DFT results

When the (100) surface of MgYAl4 (Immm) (6.7 Å film) is calculated with r²SCAN+rVV10, the specific surface energy is 1.28 J/m².
We ran r²SCAN+D3(BJ) on the (100) surface plane of tetragonal Y4SiAs2Se (I-4m2, #119) (slab thickness = 14.3 Å) (remark: doubtful: it includes the strain energy of another functional's geometry) and found that its specific surface energy is 0.91 J/m².